First-principles data

2H polytype of MoS2 (P63/mmc) with arsenic replacing 6.25% of the sulfur (2.3×10²¹ dopant atoms per cm³), bulk layered crystal, periodic array of neutral dopants, at the undoped r2SCAN+rVV10 lattice, no spin-orbit coupling; HSE06 on r²SCAN+rVV10 geometries (remark: not checked against measurements); shift of the valence band edge on doping (aligned at the host's cores) 0.328 eV; spectral weight kept by the valence band edge 89 %; share of the valence band edge on As 7.8 %; shift of the conduction band edge on doping (aligned at the host's cores) 0.050 eV; spectral weight kept by the conduction band edge 95 %; share of the conduction band edge on As 0.8 %
heavily arsenic-doped 4H-SiC (P6_3mc) with 1.56% silicon-site substitution (7.6×10²⁰ cm⁻³), periodic array of neutral dopants, site beside 4 C (quasi-cubic), at the undoped r2SCAN lattice, site symmetry 3m, no spin-orbit coupling; r²SCAN (remark: not checked against measurements; another form is close in energy, and other methods may prefer it); shift of the valence band edge on doping (aligned at the host's cores) -0.024 eV; spectral weight kept by the valence band edge 99 %; share of the valence band edge on As 0.2 %; shift of the conduction band edge on doping (aligned at the host's cores) -0.054 eV; spectral weight kept by the conduction band edge 89 %; share of the conduction band edge on As 3.3 %
SnO2:Sb (P42/mnm, 2.08% of Sn sites, [Sb] = 5.7×10²⁰ cm⁻³), periodic array of neutral dopants, at the undoped r2SCAN lattice, no spin-orbit coupling; LAK on r²SCAN geometries (remark: not checked against measurements); shift of the valence band edge on doping (aligned at the host's cores) -0.021 eV; spectral weight kept by the valence band edge 98 %; share of the valence band edge on Sb 0.0 %; shift of the conduction band edge on doping (aligned at the host's cores) -0.101 eV; spectral weight kept by the conduction band edge 98 %; share of the conduction band edge on Sb 3.2 %
Al-doped SiGe (F-43m, 6.25% of Si sites substituted, 1.5×10²¹ cm⁻³), ordered alloy, periodic array of neutral dopants, at the undoped r2SCAN lattice, no spin-orbit coupling; TASK on r²SCAN geometries (remark: not checked against measurements); shift of the valence band edge on doping (aligned at the host's cores) 0.176 eV; spectral weight kept by the valence band edge 96 %; share of the valence band edge on Al 2.9 %; shift of the conduction band edge on doping (aligned at the host's cores) 0.104 eV; spectral weight kept by the conduction band edge 98 %; share of the conduction band edge on Al 1.6 %
silicon-doped InAs (F-43m) with a dopant concentration of 6.6×10²⁰ atoms/cm³ (3.7% of the indium replaced), periodic array of neutral dopants, at the undoped r2SCAN+rVV10 lattice, no spin-orbit coupling; LAK on r²SCAN geometries (remark: not checked against measurements); shift of the valence band edge on doping (aligned at the host's cores) -0.051 eV; spectral weight kept by the valence band edge 96 %; share of the valence band edge on Si 0.3 %; shift of the conduction band edge on doping (aligned at the host's cores) -0.188 eV; spectral weight kept by the conduction band edge 89 %; share of the conduction band edge on Si 4.4 %
bismuth-doped InP (F-43m) with a dopant concentration of 3.1×10²⁰ atoms/cm³ (1.56% of the phosphorus replaced), periodic array of neutral dopants, at the undoped r2SCAN+rVV10 lattice, no spin-orbit coupling; r²SCAN (remark: not checked against measurements); shift of the valence band edge on doping (aligned at the host's cores) 0.077 eV; spectral weight kept by the valence band edge 86 %; share of the valence band edge on Bi 7.9 %; shift of the conduction band edge on doping (aligned at the host's cores) 0.007 eV; spectral weight kept by the conduction band edge 99 %; share of the conduction band edge on Bi 0.4 %
InAs (F-43m) with O on 1.56% of the As sites (2.8×10²⁰ cm⁻³), periodic array of neutral dopants, at the undoped r2SCAN+rVV10 lattice, no spin-orbit coupling; TASK on r²SCAN geometries (remark: not checked against measurements; its carriers are neither clearly free nor bound); shift of the valence band edge on doping (aligned at the host's cores) -0.029 eV; spectral weight kept by the valence band edge 96 %; share of the valence band edge on O 0.4 %
heavily doped Ge (Fd-3m) with Bi substituting for 0.781% of the host atoms (3.4×10²⁰ cm⁻³), periodic array of neutral dopants, at the undoped r2SCAN lattice, no spin-orbit coupling, conduction band edge taken at L; HSE06 on r²SCAN geometries (remark: not checked against measurements); shift of the valence band edge on doping (aligned at the host's cores) -0.024 eV; spectral weight kept by the valence band edge 100 %; share of the valence band edge on Bi 1.0 %; shift of the conduction band edge on doping (aligned at the host's cores) -0.061 eV; spectral weight kept by the conduction band edge 96 %; share of the conduction band edge on Bi 1.9 %
sulfur-doped InP (F-43m) with a dopant concentration of 3.1×10²⁰ atoms/cm³ (1.56% of the phosphorus replaced), periodic array of neutral dopants, at the undoped r2SCAN+rVV10 lattice, no spin-orbit coupling; TASK on r²SCAN geometries (remark: not checked against measurements); shift of the valence band edge on doping (aligned at the host's cores) -0.030 eV; spectral weight kept by the valence band edge 98 %; share of the valence band edge on S 0.4 %; shift of the conduction band edge on doping (aligned at the host's cores) -0.081 eV; spectral weight kept by the conduction band edge 94 %; share of the conduction band edge on S 1.8 %
tetragonal SnO2 (P42/mnm) with 4.17% of the Sn atoms replaced by As (1.1×10²¹ cm⁻³), periodic array of neutral dopants, at the undoped r2SCAN lattice, no spin-orbit coupling; HSE06 on r²SCAN geometries (remark: not checked against measurements); shift of the valence band edge on doping (aligned at the host's cores) 0.001 eV; spectral weight kept by the valence band edge 99 %; share of the valence band edge on As 0.0 %; shift of the conduction band edge on doping (aligned at the host's cores) -0.437 eV; spectral weight kept by the conduction band edge 91 %; share of the conduction band edge on As 6.4 %
2H-MoS2 (P63/mmc) with Nb on 4.17% of the Mo sites (7.7×10²⁰ cm⁻³), bulk layered crystal, periodic array of neutral dopants, at the undoped r2SCAN+rVV10 lattice, no spin-orbit coupling; TASK on r²SCAN+rVV10 geometries (remark: not checked against measurements); shift of the valence band edge on doping (aligned at the host's cores) 0.084 eV; spectral weight kept by the valence band edge 96 %; share of the valence band edge on Nb 2.9 %; shift of the conduction band edge on doping (aligned at the host's cores) 0.028 eV; spectral weight kept by the conduction band edge 95 %; share of the conduction band edge on Nb 0.3 %
2H polytype of WS2 (P63/mmc) with tantalum replacing 12.5% of the tungsten (2.3×10²¹ dopant atoms per cm³), bulk layered crystal, periodic array of neutral dopants, at the undoped r2SCAN+rVV10 lattice, no spin-orbit coupling; LAK on r²SCAN+rVV10 geometries (remark: not checked against measurements); shift of the valence band edge on doping (aligned at the host's cores) 0.256 eV; spectral weight kept by the valence band edge 93 %; share of the valence band edge on Ta 10 %; shift of the conduction band edge on doping (aligned at the host's cores) 0.110 eV; spectral weight kept by the conduction band edge 92 %; share of the conduction band edge on Ta 1.9 %